DFT results

When rhombohedral AgBC4PN3 [No. 160] is calculated with HSE06, the energy of formation is 0.43 eV per atom.
When orthorhombic Nb2Pt3 [No. 71] is calculated with PET-MAD-S 1.6 (machine-learned potential), the energy of formation is -0.70 eV per atom.
We ran MS-B86bl on triclinic Hf5ZrB3N2 [No. 1] (remark: doubtful: it includes the strain energy of another functional's geometry) and found that its energy of formation is -0.94 eV per atom.
We ran PBEsol on Y5RhAu4 [P4/mmm] and found that its energy of formation is -0.85 eV per atom.